Simulation summary

GaPd2Ba (Pnma), (101) facet | r2SCAN+rVV10 | work function: 2.2 eV
dmitryivanovite (Al2CaO4) | an optimally tuned hybrid (PBE-based) | calculated excess of the least direct gap over the band gap, by the optimally tuned hybrid: 0.04 eV | tuned share of exact exchange at short range: 36.6 % | spread of the Wannier function that it's tuned on: 0.91 Å²
GaMg2AgS4 (I-42m) | DFT-r2SCAN | calculated band gap: 2.6 eV
AlY2H2 (Cmcm) | DFT-r2SCAN | net magnetic moment: 0.0 μB per atom
InBiTe (Pnma) | DFT-HSE06 | calculated band gap: 1.1 eV
Cu24Al7Pb (Imm2) | DFT-r2SCAN | bulk modulus: 144 GPa
layered perovskite MgRb2F4 | DFT-r2SCAN | bulk modulus: 47 GPa
Ir4MnV3 (Cmmm) | DFT-r2SCAN | bulk modulus: 255 GPa
Pb3Te4 (R-3m) | r2SCAN+rVV10 | volume: 34 Å³ per atom
RbCu2Sb2 (I4/mmm) | DFT-r2SCAN | volume: 24 Å³ per atom
tetragonal CaTiO3 (I4/mcm) | DD-r2SCANH | calculated band gap: 4.2 eV [experiment: CaTiO3 (Pnma): band gap = 3.49 eV]
MoTaO4 (Cmmm) | r2SCAN+U | density: 7.87 g/cm³ | energy above competing phases: 30 meV/atom